First-principles data

N on O's site near the interface of amorphous HfO2 on amorphous In3GaZn2O8, 6.4 Å into the amorphous In3GaZn2O8 from interface 1, at a site bonded to 1 Ga + 2 In + 1 Zn; TASK (remark: one site in one model; a metastable level in HSE06; the glass itself may hold the carrier; the same calculation in HSE06 missed its lab check); transition level above valence band of amorphous In3GaZn2O8 (0/-1): 0.81 eV